Calculated properties

| compound | symmetry | functional | remark | result |
|---|---|---|---|---|
| In3AlGa3P2As5 | Cm, No. 8 | r²SCAN | - | mh* (harmonic average over directions) 0.154 mₑ; arithmetic mean of the Voigt and Reuss shear moduli 39.67 GPa; polycrystalline Young's modulus (Hill) 99.83 GPa; mixing enthalpy with respect to Cm In3Al4P2As5 and Cm In3Ga4P2As5 0.481 meV/atom; Poisson's ratio from the Hill-averaged bulk and shear moduli 0.258; HV (empirical estimate) 5.991 GPa |
| BaSb2AlGaO7 | R3 | r²SCAN | - | mh* (harmonic average over directions) 1.540 mₑ; mixing enthalpy with respect to R32 BaSb2Al2O7 and R32 BaSb2Ga2O7 -0.120 meV/atom |
| Pb2AuI7 | P-1, No. 2 | GGA-PBEsol | doubtful | mh* (harmonic average over directions) 0.914 mₑ |
| TlHfS2Cl | P2_1/m, No. 11 | MS1 | doubtful | mh* (harmonic average over directions) 1.006 mₑ |
| GaSeTe | P1, No. 1 | r²SCAN | - | mh* (harmonic average over directions) 0.356 mₑ |
| Ba2LaAcO4I2 | Amm2, No. 38 | r²SCAN | doubtful | mh* (harmonic average over directions) 2.073 mₑ |
| NaSnF2Br | P2_1/m, No. 11 | GGA-PBEsol | doubtful | mh* (harmonic average over directions) 1.220 mₑ |
| Sb3AsSe8 | Cm, No. 8 | r²SCAN | - | mh* (harmonic average over directions) 0.264 mₑ |
| Zr4Pd4In2BiSb | I-4 | GGA-PBEsol | - | mh* (harmonic average over directions) 0.654 mₑ; mixing enthalpy with respect to I-42d Zr2Pd2InSb and I-42d Zr2Pd2InBi 0.528 meV/atom |
| BaSr2CaS4 | Cmmm, No. 65 | WC | - | mh* (harmonic average over directions) 0.521 mₑ; arithmetic mean of the Voigt and Reuss shear moduli 33.13 GPa; polycrystalline Young's modulus (Hill) 82.44 GPa; highest phonon frequency at q = 0 for the cell used in the calculation 245.4 1/cm; Poisson's ratio from the Hill-averaged bulk and shear moduli 0.244; polycrystalline longitudinal elastic wave velocity vl 5.140 km/s |
| CdAl4Sb4Se | Cm, No. 8 | TM | - | mh* (harmonic average over directions) 0.246 mₑ; median ħω of optical transitions 3.750 eV |
| CsCuS | Cmcm | r2SCAN+SOC | doubtful | mh* (harmonic average over directions) 0.664 mₑ |